r²SCAN run on OsLa4Si (space group P2_1/m, no. 11) finished: maximum on-site magnetic moment = 0.17 Bohr magnetons, magnetization = 0.00 T, magnitude of the spin polarization at the Fermi level = 0.00 %, FM stabilisation energy against the most favourable competing order = -6 meV per magnetic atom
r²SCAN run on Nb2Sn3ZnO9 (space group Cm, no. 8), gap: HSE06, wavelength: 589, thickness: 500 finished: calculated Kane energy parameter of the lowest vertical band-to-band transition = 0.25 eV
r²SCAN run on CdCu2SiTeS3 (space group Cm, no. 8) finished: largest principal value of the r2SCAN BTE lattice thermal conductivity tensor at 300 K = 3.83 W m-1 K-1
perturbation theory (r2SCAN) run on ordered MgSn0.5Ge0.5As2 (space group I-4, no. 82) finished: AMSET input high-frequency relative permittivity = 9.9